In₄AlAs₅ in I4̄ by HSE06 -> computed lowest direct band-gap energy E_dir 0.843 eV
LaSeCl in Pmmn by SevenNet-l3i5+D3(BJ) (machine-learned potential) (remark: doubtful: it relaxed to a cell whose proportions differ from the given one's by over 8%) -> mean atomic volume 28 Å³ per atom
AgCuIn2Se3S in P1 by r2SCAN (remark: doubtful: the gap is so narrow that the bands may be inverted) -> electron band mass 0.05 m₀
TiW₄ in R3̄m by EAM (force field) -> mean atomic volume 16 Å³ per atom
Au₅Sn in R32 by PBEsol -> lowest Γ-point phonon frequency excluding acoustic modes (imaginary reported as negative) 41.69 cm⁻¹
Cd₅Be₃Se₄Te₄ in R3m by r2SCAN -> computed lowest direct band-gap energy E_dir 0.664 eV
BiGaF6 in R-3 by r2SCAN -> elastic tensor component C13 19.26 GPa, elastic tensor component C33 65.35 GPa, elastic tensor component C44 39.22 GPa, VRH Poisson's ratio 0.118, longitudinal sound speed in the polycrystalline material 2.914 km/s, v_t (polycrystal) 1.918 km/s
AgCuAl₂Te₄ in I4̄ by evGW0@r2SCAN -> computed band gap 2.1 eV